First-principles data

Crystal & Space group & Case & Functional & Remark & Result \\
\hline
Ag$_{12}$Zn$_{3}$Sn & P4/mmm & neutral Ar$_{i}$, 32-atom cell & SG4 & - & density of electronic states g(E) within roughly 0.4 eV on either side of the Fermi level 0.282 states/eV per atom \\
YAgAl4Ge2 & R-3m & Cu substituting for Ag, 1 in 4 & PBEsol & - & density of electronic states g(E) within roughly 0.4 eV on either side of the Fermi level 0.235 states/eV per atom \\
YMnPt$_{6}$ & P4/mmm & Ag$_{Pt}$ (next to 4 Mn and 8 Pt), 1 in 24 & PBEsol & - & density of electronic states g(E) within roughly 0.4 eV on either side of the Fermi level 0.732 states/eV per atom; near-E$_{F}$ spin polarization 17.18 %; net spin magnetic moment per cell 16.51 μB; largest atomic spin magnetic moment 3.841 μB \\
BaAuO$_{2}$ & P6$_{3}$/mmc & N$_{O}$, 1 in 16 & TM & - & density of electronic states g(E) within roughly 0.4 eV on either side of the Fermi level 1.095 states/eV per atom \\
cubic scandium mononitride & - & Re$_{Sc}$, 12.5% Re & HSE06 & doubtful: the cells may be in different spin or electronic states, so their differences needn't come from the stated change & density of electronic states g(E) within roughly 0.4 eV on either side of the Fermi level 0.220 states/eV per atom \\
Nb$_{14}$WFe & P4/mmm & neutral Fe$_{Nb}$ (site 2 of 5), 32-atom cell & r2SCAN+rVV10 & - & density of electronic states g(E) within roughly 0.4 eV on either side of the Fermi level 1.001 states/eV per atom \\
Zr2InN & P63/mmc & Cd substituting for In, 1 in 8 & r2SCAN+SOC & - & density of electronic states g(E) within roughly 0.4 eV on either side of the Fermi level 0.390 states/eV per atom \\
Y$_{6}$As$_{5}$Bi & C2/m & - & HSE06 & - & density of electronic states g(E) within roughly 0.4 eV on either side of the Fermi level 0.073 states/eV per atom \\